First-principles data

r2SCAN meta-GGA predicts that 90° Shockley partials in ZnS (zinc sulphide) (F-43m, cubic) (b = 1/6⟨112⟩, line direction ⟨110⟩, slip plane (111), lowest-energy core found, periodic dislocation dipole, core separation 18 Å) (remark: not checked against measurements) has a shortest Zn-S bond length at the S core of 2.23 Å and a largest Zn–S bond distance at the S core of 2.48 Å.